Calculated properties

crystal; space group; functional; remark; net moment [μB per atom]
RuAs2Te; P-1, No. 2; r2SCAN meta-GGA; -; 0.00
TlNbS3; P6_3mc, No. 186; r2SCAN meta-GGA; -; 0.00
Pr3InO; Pm-3m, No. 221; DFT (PBE); 4f moments left out; 0.00
Sr2Ru2GeN; Immm; r2SCAN meta-GGA; -; 0.00
Ta2Co3Si; R-3m, No. 166; r2SCAN meta-GGA; -; 0.19
Pt4Cu5Al; P4/m; r2SCAN meta-GGA; -; 0.00
Nb6RhAu; Pm-3, No. 200; r2SCAN meta-GGA; -; 0.00
Tl4BaTe3; R-3m, No. 166; r²SCAN+rVV10; -; 0.00